[r²SCAN] Fr4CuSi2O7 (P-1): magnitude of the spin contribution to the copper magnetic moment in the presence of SOC = 0.61 μB
[r²SCAN+rVV10] TlAgPuTe3 (Cmcm): magnitude of the spin contribution to the plutonium magnetic moment in the presence of SOC = 4.39 μB